DD-PBE0 + transition-state theory with r²SCAN prefactors predicts that hydrogen interstitial (H_i) in amorphous Ga-Zn oxide with Ga:Zn = 1:1 (162-atom sample no. 7) (remark: a learned potential made the glass; the activation energy is too high, to judge by measurements) has an activation energy Ea for diffusion of the defect with charge +1 between 100 and 400 °C of 1.14 eV and an Arrhenius pre-exponential of the diffusivity as log10(D0 in cm²/s), q = +1, T = 100–400 °C of -2.1.